Computed values

Compound & Case & Functional & Remark & Result \\
\hline
a-Al$_{2}$O$_{3}$ with an OH site density of 7.2 sites/nm² & reaction HfI4 → HfI3* + I*, at a gas pressure of 10 Pa, in a 1.11 nm² simulation cell & transition-state theory on ωB97M-V//r²SCAN+rVV10 & r2SCAN+rVV10 missed its lab check on sticking probabilities; includes a surface proton's move; one patch of a glass that a learned potential made; other bonds change too; the slab has a lower form & log10[k(250 °C)/s⁻¹] for the adsorbed precursor state reacting 10.3 \\
bare W(110) surface & reaction Mo(NtBu)2(NMe2)2 → Mo(NtBu)(NMe2)2* + NtBu* (Mo(NtBu)2(NMe2)2 = bis(tert-butylimido)bis(dimethylamido)molybdenum) at a full inhibitor layer of 3-hexyne (bound by hexyne → C6H9* + ½ H2; 3.4 per nm²), at a gas pressure of 10 Pa, in a 1.48 nm² simulation cell & transition-state theory on optB88-vdW//r²SCAN+rVV10 & not checked against measurements; from a constrained structure, not a true saddle; its electronic state is in doubt; with estimated vibrations & log10[k(250 °C)/s⁻¹] for the adsorbed precursor state reacting -61.9 \\
bare Ru(0001) & reaction Hf(NMe2)4 → Hf(NMe2)3* + NMe2* (Hf(NMe2)4 = tetrakis(dimethylamido)hafnium) at a full inhibitor layer of hexamethyldisilazane (bound by SiMe3(NHSiMe3) → Si2C6H18N* + ½ H2; 1.9 per nm²), 1.57 nm² cell, gas at 10 Pa & transition-state theory on rev-vdW-DF2//r²SCAN+rVV10 & not checked against measurements; an unconfirmed saddle; the inhibitors move aside, over an unknown barrier; with estimated vibrations & log10[k(250 °C)/s⁻¹] for the adsorbed precursor state reacting -2.9 \\
amorphous Si$_{3}$N$_{4}$ film surface with NH$_{2}$ and NH site densities of 4.3 and 4.3 nm⁻², respectively & reaction [C5H7O2]* + MoCp2H2 → H* + [C5H7O2]MoH(C5H5)2 (MoCp2H2 = bis(cyclopentadienyl)dihydridomolybdenum) at a full inhibitor layer of acetylacetone (enol) (bound by Hacac + NH2* → C5H7O2* + NH3; 3.4 per nm²), less one molecule per cell,, at a gas pressure of 10 Pa, in a 1.16 nm² simulation cell & transition-state theory on HSE06-D3(BJ)//r²SCAN+rVV10 & not checked against measurements; a higher saddle may lie on the way; a spectator ligand has slipped on or left its metal; an unconfirmed saddle; its edge-sharing tetrahedra may be unusually reactive; one patch of a glass that a learned potential made; the slab has a lower form; with estimated vibrations & log10[k(250 °C)/s⁻¹] for the adsorbed precursor state reacting -35.1 \\
bare Mo(110) surface & reaction [O]* + MoCl5 → Cl* + [O]MoCl4* at a full inhibitor layer of pivalic acid (bound by tBuCOOH → C5H9O* + O* + ½ H2; 2.6 per nm²), at a gas pressure of 10 Pa, in a 1.54 nm² simulation cell & transition-state theory on rev-vdW-DF2//r²SCAN+rVV10 & not checked against measurements; from a constrained structure, not a true saddle; the adsorbed precursor is ionized, so this holds only at about one per cell; the rate leaves out the wait in a deeper state, so may be far too fast; the top may be a constrained point on the way into the layer; with estimated vibrations & log10[k(400 °C)/s⁻¹] for the adsorbed precursor state reacting 8.5 \\
a-HfO$_{2}$ with an OH site density of 6.7 sites/nm² & reaction MoO2Cl2 → MoO2Cl* + Cl* at a full inhibitor layer of (dimethylamino)trimethylsilane (bound by SiMe3(NMe2) + H* → SiC3H9* + C2H7N; 2.5 per nm²), at a gas pressure of 10 Pa, in a 1.19 nm² simulation cell & transition-state theory on HSE06-D3(BJ)//r²SCAN+rVV10 & not checked against measurements; one patch of a glass that a learned potential made; with estimated vibrations & log10[k(400 °C)/s⁻¹] for the adsorbed precursor state reacting 2.8 \\
OH-terminated amorphous TiO2 (4.1 groups/nm²) with Mo(CO)5* from Mo(CO)6 adsorption (CO given off as the byproduct) & reaction Mo(CO)5* + H2 → Mo(CO)4(H2)* + CO, supercell area 1.46 nm², p_gas = 10 Pa & transition-state theory on HSE06-D3(BJ)//r²SCAN+rVV10 & not checked against measurements; one patch of a glass that a learned potential made; the ligand could probably leave far faster unaided & log10[k(250 °C)/s⁻¹] for the adsorbed precursor state reacting 3.6 \\
clean TiN(100) & reaction Hf(MeCp)2Me(OMe) → C14H19HfO* + H* (by C-H scission, with the H going to the surface's N; Hf(MeCp)2Me(OMe) = methoxo(methyl)bis(methylcyclopentadienyl)hafnium), at a gas pressure of 10 Pa, in a 1.16 nm² simulation cell & transition-state theory on rev-vdW-DF2//r²SCAN+rVV10 & this method missed its lab check on sticking probabilities; with estimated vibrations & log10[k(250 °C)/s⁻¹] for the adsorbed precursor state reacting 3.0 \\
amorphous SiO2 with 4.1 OH per nm² & reaction O-[C4H12NSi]* + Hf(OiPr)4 → O-Hf(OiPr)3* + [C4H12NSi]OiPr (Hf(OiPr)4 = tetraisopropoxohafnium) at a full inhibitor layer of bis(dimethylamino)dimethylsilane (bound by SiMe2(NMe2)2 + H* → SiC4H12N* + C2H7N; 2.1 per nm²), less one molecule per cell,, 1.45 nm² cell, gas at 10 Pa & transition-state theory on ωB97M-V//r²SCAN+rVV10 & not checked against measurements; an unconfirmed saddle; crowded by its periodic images; one patch of a glass that a learned potential made; the reference layer relaxed to a lower form; the slab has a lower form; with estimated vibrations & log10[k(250 °C)/s⁻¹] for the adsorbed precursor state reacting -2.4 \\
(0001) face of 4H-SiC with a single hydrogen atom on every outermost silicon & reaction Si-H* + HfCl4 → Si-HfCl3* + HCl, at a gas pressure of 10 Pa, in a 0.98 nm² simulation cell & transition-state theory on rev-vdW-DF2//r²SCAN+rVV10 & this method missed its lab check on sticking probabilities; on the hexagonally stacked one of this polytype's two terraces; with estimated vibrations & log10[k(250 °C)/s⁻¹] for the adsorbed precursor state reacting -14.2 \\
bare Cu(111) & reaction Mo(NMe2)4 → Mo(NMe2)3* + NMe2* (Mo(NMe2)4 = tetrakis(dimethylamido)molybdenum), 0.88 nm² cell, gas at 10 Pa & transition-state theory on rev-vdW-DF2//r²SCAN+rVV10 & this method missed its lab check on sticking probabilities; crowded by its periodic images; the saddle may be that of another motion & log10[k(250 °C)/s⁻¹] for the adsorbed precursor state reacting 8.5 \\
a-Si$_{2}$N$_{2}$O surface with 1.7 NH$_{2}$ nm⁻², 3.4 OH nm⁻² and 3.4 NH nm⁻² & reaction O-H* + Ru(tmm)(CO)3 → O-Ru(CO)3(tmm·H)* (Ru(tmm)(CO)3 = tricarbonyl(trimethylenemethane)ruthenium) at a full inhibitor layer of (dimethylamino)trimethylsilane (bound by SiMe3(NMe2) + H* → SiC3H9* + C2H7N; 2.5 per nm²), less one molecule per cell,, at a gas pressure of 10 Pa, in a 1.18 nm² simulation cell & transition-state theory on rev-vdW-DF2//r²SCAN+rVV10 & not checked against measurements; its edge-sharing tetrahedra may be unusually reactive; one patch of a glass that a learned potential made; the slab has a lower form; with estimated vibrations & log10[k(250 °C)/s⁻¹] for the adsorbed precursor state reacting -8.5 \\
clean TiSi$_{2}$(001) with the C54 structure & reaction HfCp2Me2 → Hf(C5H5)2Me* + Me* (with further changes of bonds; HfCp2Me2 = bis(cyclopentadienyl)dimethylhafnium), at a gas pressure of 10 Pa, in a 1.57 nm² simulation cell & transition-state theory on rev-vdW-DF2//r²SCAN+rVV10 & this method missed its lab check on sticking probabilities; a lower path may exist; a lower, reacted state exists; the slab has a lower form; with estimated vibrations & log10[k(250 °C)/s⁻¹] for the adsorbed precursor state reacting 5.3 \\
a-WO$_{3}$ with 4.1 OH/nm² (W native oxide model) & reaction Ru(acac)2(CO)2 → Ru(acac)(CO)2* + acac* (Ru(acac)2(CO)2 = bis(acetylacetonato)dicarbonylruthenium), at a gas pressure of 10 Pa, in a 1.46 nm² simulation cell & transition-state theory on rev-vdW-DF2//r²SCAN+rVV10 & this method missed its lab check on sticking probabilities; one patch of a glass that a learned potential made; with estimated vibrations & log10[k(250 °C)/s⁻¹] for the adsorbed precursor state reacting -9.4 \\
a-Ta$_{2}$O$_{5}$ with an OH site density of 4.7 sites/nm² & reaction SiMe3(NMe2) → SiMe3* + NMe2* (SiMe3(NMe2) = (dimethylamino)trimethylsilane), at a gas pressure of 10 Pa, in a 1.27 nm² simulation cell & transition-state theory on ωB97M-V//r²SCAN+rVV10 & r2SCAN+rVV10 missed its lab check on sticking probabilities; one patch of a glass that a learned potential made; the slab has a lower form; with estimated vibrations & log10[k(250 °C)/s⁻¹] for the adsorbed precursor state reacting 5.1 \\
bare Co(0001) surface & reaction [C5H7O2]* + CoCp2 → C5H5* + [C5H7O2]Co(C5H5)* (CoCp2 = bis(cyclopentadienyl)cobalt) at a full inhibitor layer of acetylacetone (enol) (bound by Hacac → C5H7O2* + ½ H2; 2.7 per nm²), at a gas pressure of 10 Pa, in a 1.47 nm² simulation cell & transition-state theory on rev-vdW-DF2//r²SCAN+rVV10 & not checked against measurements; a structure isn't fully relaxed; from a constrained structure, not a true saddle; with estimated vibrations & log10[k(250 °C)/s⁻¹] for the adsorbed precursor state reacting -24.2 \\